Crystal, Symmetry, Functional, Remark, Result
chromium iron boride CrFeB2, Amm2, r²SCAN, -, largest local moment 2.00 Bohr magnetons; magnetic polarization J 1.00 T; magnitude of the spin polarisation of the Fermi-level density of states 21 %; E(lowest non-FM order) − E(FM) 40 meV per magnetic atom
4H polytype of SiC containing 10^20.5 Al dopant atoms/cm³ after 2200 °C growth in a 10^−1 bar hydrogen ambient with anion share 0.5 followed by annealing at 1200 °C, -, VASP (PBEsol with hybrid band edges), "hydrogen from H2 or its compound with the anion, whichever gives it the lower chemical potential", log₁₀ of the free-hole density n_h in cm⁻³ 17.81; log10 of the compensating charge density in cm⁻³ 19.07; chemical-potential supersaturation 0.177 eV
zirconium silicon selenide (ZrSiSe), P4/nmm, r2SCAN+rVV10, -, ΔE_f -1.24 eV/atom
SiO2 molecular sieve with the ATO structure at 4 bar and 293 K, -, PBE-D3(BJ), -, energy relative to quartz 8.5 kJ/mol per T
Ti2RhGa8, P4/mmm, r²SCAN, -, ρ_calc 7.25 g/cm3; formation energy with respect to competing phases 45 meV per atom; E_coh 3.81 eV/atom; density of states at the Fermi level 0.39 per eV per atom
thallium nitrite (TlNO2), Amm2, HSE, -, calculated direct gap E_g^dir 3.18 eV
intermetallic TcCoAl4, F222, r²SCAN, -, magnetic moment per atom 0.00 μ_B/atom
copper beryllium aluminum telluride CuBe2AlTe4, I-4, HSE06+D3, -, volume 23.6 Å3/atom
YTeF, P4/nmm, r²SCAN, -, magnetic moment per atom 0.00 μ_B/atom
3R-tantalum diselenide, -, r2SCAN+rVV10, -, interlayer sliding barrier 1.54 meV Å⁻²
Pt5Au, P4/mmm, r2SCAN+rVV10, -, ΔE_f 0.03 eV/atom
Zn(bipyridine)[Pt(CN)4] at −0.4% strain, -, r2SCAN-D4, -, binding energy E_b of adsorbed SO2 65.3 kJ/mol; binding energy E_b of adsorbed N2O 30.4 kJ/mol; mass density (ρ) 1.38 g/cm3; D_f 4.0 Å